Calculations on the gas-phase reaction V(NEtMe)4 + H2O → V(NEtMe)3(OH) + HNEtMe with ωB97M(2)//PBE0-D3(BJ) (remark: not checked against measurements) yield an enthalpy of reaction at 298 K of -25.7 kJ mol⁻¹. Calculations on the gas-phase silylation InCp + SiH4 → In(SiH3) + CpH with r²SCAN-D4//ωB97X-D3(BJ) (remark: not checked against measurements) yield a ΔH_rxn at 298 K of 159.5 kJ mol⁻¹. Calculations on the gas-phase reaction Ru(CH2CHCH2)2(cod) → RuH(CH2CHCH2)(cod) + CH2CCH2 (cod: 1,5-cyclooctadiene) with r²SCAN-D4//PBE0-D3(BJ) (remark: not checked against measurements) yield an enthalpy of reaction at 298 K of 219.7 kJ mol⁻¹. Calculations on the bimolecular gas-phase abstraction step SiH3 + SiBr4 → SiH3Br + SiBr3 with PBE0-D3(BJ)//ωB97X-D3(BJ) yield a ΔH_rxn at 298 K of -19.9 kJ mol⁻¹. Calculations on the gas-phase reaction InMe2(OMe) → InHMe2 + HCHO with CCSD(T)//PBE0-D3(BJ) (remark: not checked against measurements) yield an enthalpy of reaction at 298 K of 127.6 kJ mol⁻¹. With PBE0-D3(BJ)//ωB97X-D3(BJ), we obtain for the gas-phase conversion of MoOCl4 to MoO(CH3O)Cl3 via protonolysis by CH3OH with release of HCl (remark: the same calculation in ωB97M-V missed its lab check on transition metals' reaction enthalpies) a ΔH_rxn at 298 K of -33.7 kJ mol⁻¹. Calculations on the gas-phase reaction RuCpEt(CO)2 → RuCpH(CO)2 + C2H4 with r²SCAN-D4//PBE0-D3(BJ) (remark: not checked against measurements) yield an enthalpy of reaction at 298 K of 69.4 kJ mol⁻¹. With PW6B95-D3(BJ)//ωB97X-D3(BJ), we obtain for the oxidative addition IrH(CO)3(g) + SiH2Cl2(g) → IrH2(SiHCl2)(CO)3(g) (remark: the same calculation in ωB97M-V missed its lab check on transition metals' reaction enthalpies) a ΔH_rxn at 298 K of -115.7 kJ mol⁻¹. With optB88-vdW//PBE0-D3(BJ), we obtain for the gas-phase reaction MoCp(CO)2(NO) → Mo(CO)2(NO) + Cp (remark: not checked against measurements) an enthalpy of reaction at 298 K of 464.5 kJ mol⁻¹. Calculations on the gas-phase reaction Mo(iPr-amd)3 + H2 → MoH(iPr-amd)2 + HiPr-amd (iPr-amd: N,N'-diisopropylacetamidinato) with PBE0-D3(BJ) (remark: not checked against measurements) yield an enthalpy of reaction at 298 K of 154.0 kJ mol⁻¹ and a ΔrS(298 K, 1 bar) of 133 J/(mol K). Calculations on the gas-phase reaction Al(CH3CH(CH3)O)(CH3)2 + cyclo[OSiH2OSiH2] → Al(OSiH2OSiH2OCH(CH3)2)(CH3)2 (second reactant: a molecular model of a siloxane ring of two Si; surface modeled: silica) with r²SCAN-D4//ωB97X-D3(BJ) (remark: not checked against measurements; the new group bends back onto the metal, which a surface may not allow; the bond is only partly broken in the product) yield a ΔH_rxn at 298 K of -222.5 kJ mol⁻¹. Calculations on the gas-phase reaction BH2Et → BH + C2H6 with r²SCAN-D4//PBE0-D3(BJ) (remark: not checked against measurements; the program warned about an electronic state) yield an enthalpy of reaction at 298 K of 372.9 kJ mol⁻¹. With ωB97M(2)//PBE0-D3(BJ), we obtain for the gas-phase reaction Rh(iPr-amd)3 + NH3 → Rh(NH2)(iPr-amd)2 + HiPr-amd (iPr-amd: N,N'-diisopropylacetamidinato) (remark: not checked against measurements) an enthalpy of reaction at 298 K of 144.5 kJ mol⁻¹. Calculations on the gas-phase reaction HfI4 → HfI3 + I with rev-vdW-DF2//PBE0-D3(BJ) (remark: not checked against measurements) yield an enthalpy of reaction at 298 K of 354.8 kJ mol⁻¹. Calculations on the gas-phase insertion Si(CH3)3(N(CH3)2) + SiCl2 → CH3N(CH3)Si(CH3)2SiCl2CH3 with PBE0-D3(BJ)//ωB97X-D3(BJ) yield a ΔH_rxn at 298 K of -172.8 kJ mol⁻¹. With optB88-vdW//PBE0-D3(BJ), we obtain for the gas-phase reaction Al(CH2CHCH2)(CH3)2 → Al(CH2CHCH2)(CH3) + CH3 (remark: not checked against measurements) an enthalpy of reaction at 298 K of 311.1 kJ mol⁻¹.